CaBiSbTiO₆ (R3) by PBEsol+U (remark: doubtful: the cell and its end members may not have kept one structure) → energy of mixing from CaBi2TiO6 and CaSb2TiO6 in the R3 structure 9.558 meV/atom